{"compound": "ScSb (100) [Fm-3m] covered by PrCd (100) [Pm-3m]", "method": "r2SCAN+rVV10", "ideal work of separation [J/m2]": 1.58, "minimum interfacial distance [Å]": 3.12, "ΔΦ (PrCd relative to ScSb) [eV]": -1.50}
{"compound": "Li2Te (110) [Fm-3m] covered by MgPSe3 (0001) [R-3]", "method": "r2SCAN+rVV10", "ideal work of separation [J/m2]": 0.173, "minimum interfacial distance [Å]": 3.17, "interface dipole barrier [eV]": -0.200}
{"compound": "MoSe2 (0001) [P6_3/mmc] covered by BaMgF4 (010) [Cmc2_1]", "method": "r2SCAN+rVV10", "ideal work of separation [J/m2]": 0.304, "minimum interfacial distance [Å]": 3.08, "interface dipole barrier [eV]": 0.170}
{"compound": "Y2Si2O7 (110) [C2/m] covered by MoS2 (0001) [P6_3/mmc]", "method": "r2SCAN+rVV10", "ideal work of separation [J/m2]": 0.341, "minimum interfacial distance [Å]": 2.82, "interface dipole barrier [eV]": -0.0879}
{"compound": "MoTe2 (0001) [P6_3/mmc] covered by CuGaO2 (01-12) [R-3m]", "method": "r2SCAN+rVV10", "ideal work of separation [J/m2]": 0.530, "minimum interfacial distance [Å]": 3.14, "interface dipole barrier [eV]": 0.251}
{"compound": "Ni (111)–matlockite-type LaOCl (001) interface", "method": "r2SCAN+rVV10", "remark": "this method failed a lab check: a work of adhesion's change between two substrates", "ideal work of separation [J/m2]": 0.630, "W_adh (upper limit 2 × metal surface energy) [J/m2]": 0.628, "equilibrium contact angle [deg]": 138}
{"compound": "GaN (110) [F-43m] covered by Ba2ZnAs2 (010) [Ibam]", "method": "r2SCAN+rVV10", "ideal work of separation [J/m2]": 0.999, "minimum interfacial distance [Å]": 2.36, "interface dipole barrier [eV]": -1.99}
{"compound": "LiH (100) [Fm-3m] covered by Os (10-10) [P6_3/mmc]", "method": "r2SCAN+rVV10", "remark": "this method failed a lab check: work of separation", "ideal work of separation [J/m2]": 2.36}
{"compound": "HfSi (210) [Pnma] covered by K (100) [Im-3m]", "method": "r2SCAN+rVV10", "ideal work of separation [J/m2]": 0.738, "minimum interfacial distance [Å]": 3.21, "ΔΦ (K relative to HfSi) [eV]": -1.97}
{"compound": "TiN (100) [Fm-3m] covered by PdGa (100) [P2_13]", "method": "r2SCAN+rVV10", "ideal work of separation [J/m2]": 1.41, "minimum interfacial distance [Å]": 2.20, "ΔΦ (PdGa relative to TiN) [eV]": 1.61}
{"compound": "Sb2Te2Se (0001) [R-3m] covered by PtSe2 (0001) [P-3m1]", "method": "r2SCAN+rVV10", "remark": "this method failed a lab check: work of separation", "ideal work of separation [J/m2]": 0.275}
{"compound": "Sb2Se3 (100) [Pnma] covered by Fe3Al2Si4 (010) [Cmcm]", "method": "r2SCAN+rVV10", "remark": "this method failed a lab check: work of separation", "ideal work of separation [J/m2]": 1.47}